Calculated properties

With DFT-LDA, we obtain for RuOs2Pd4 (space group C2/m) (remark: doubtful: it includes the strain energy of another functional's geometry) an excess enthalpy over a mechanical mixture of C2/m Os3Pd4 and C2/m Ru3Pd4 of -2.778 meV/atom.